Calculated properties

* Hf2S3Se (Pm, No. 6): HSE06+D3 shortest distance from Hf to its first shell of neighbours 2.526 Å, longest distance from Hf to its first shell of neighbours 2.658 Å